Simulation summary

LaTiTaO6 (P312), (11-20) surface, 10.5 Å film | optB86b-vdW | electron affinity 4.1 eV
PtPdSi2 (Pmn21), (100) surface, 3.6 Å film | PET-MAD-S 1.6 (machine-learned potential) | surface energy 1.3 J/m²
ordered Mg2AsBr0.25Cl0.75 (No. 166) | SevenNet-0 (machine-learned potential) | elastic constant C11 67.28 GPa | elastic constant C12 51.99 GPa | elastic constant C13 22.17 GPa | elastic constant C33 80.45 GPa | elastic constant C44 -7.47 GPa | highest zone-centre vibration of the computed cell 255.5 cm⁻¹
ordered SnS1.25Se0.75 (No. 8), V_{S}⁰ (site 2 of 3), 24 atoms/cell | PBEsol | mean outward shift of the defect site's first shell of neighbours 0.066 Å | largest shift of a host atom 0.609 Å
TaAsP (Cm) | LDA (remark: doubtful: it includes the strain energy of another functional's geometry) | formation energy -0.6 eV per atom
laurionite-type HPbOBr | PET-OMat-S (machine-learned potential) | volume 20 Å³ per atom
ordered Cd0.125Hg0.375Zn0.5Se (No. 160) | MACE-MPA-0 (machine-learned potential) | formation energy -0.5 eV per atom
KEuAu2Al2 (Cm), Li substituting for Au (7-fold site), 25% Li | PBE (remark: doubtful) | density of states within about 0.4 eV of the Fermi level 0.939 states/eV per atom | spin polarisation near the Fermi level 57.41 %